Calculated properties

At the ωB97M-V//PBE0-D3(BJ) level, gaseous Co(dmp)2 (dmp: 3-dimethylaminopropyl) (remark: a ground state's spin is unsure) shows an energy of the quartet relative to the doublet of 4.9 kJ/mol.
At the PW6B95-D3(BJ)//ωB97X-V level, gaseous Ni(CH3N(CH3)CHCH(CH3)O)(dmap) (dmap: 1-dimethylamino-2-propoxide) (remark: spin-contaminated) shows an energy of the quartet relative to the doublet of 42.8 kJ/mol.
According to r2SCAN-D4//ωB97X-D3(BJ), gaseous Ni(CH3N(CH3)CH2CH(CH2)O)(dmap) (dmap: 1-dimethylamino-2-propoxide) has an energy of the quartet relative to the doublet of 24.3 kJ/mol.
According to ωB97M(2)//PBE0-D3(BJ), gaseous Co(dmamp)2 (dmamp: 1-dimethylamino-2-methyl-2-propoxo) has an energy of the quartet relative to the doublet of 67.4 kJ/mol.
At the ωB97M-V//PBE0-D3(BJ) level, gaseous Co(dmae)2 (dmae: 2-dimethylaminoethoxo) shows an energy of the quartet relative to the doublet of 21.4 kJ/mol.
According to PBE0-D3(BJ)//ωB97X-D3(BJ), gaseous CoCp2 has an energy of the quartet relative to the doublet of 9.6 kJ/mol.
At the r2SCAN-D4//PBE0-D3(BJ) level, gaseous Zr(NMe2) (remark: a ground state's spin is unsure) shows an energy of the quartet relative to the doublet of -4.5 kJ/mol.
At the PBE0-D3(BJ) level, gaseous IrBr4 (remark: a ground state's spin is unsure) shows an energy of the quartet relative to the doublet of -0.8 kJ/mol.
At the PBE0-D3(BJ) level, gaseous ZrMe (remark: a ground state's spin is unsure) shows an energy of the quartet relative to the doublet of -12.9 kJ/mol.
According to ωB97M-V//PBE0-D3(BJ), gaseous Ta(OH)2 (remark: spin-contaminated; a ground state's spin is unsure) has an energy of the quartet relative to the doublet of 20.5 kJ/mol.
At the r2SCAN-D4//PBE0-D3(BJ) level, gaseous IrI4 shows an energy of the quartet relative to the doublet of 24.1 kJ/mol.
According to r2SCAN-D4//ωB97X-D3(BJ), gaseous Co(NH2NH)Cp has an energy of the quartet relative to the doublet of 51.2 kJ/mol.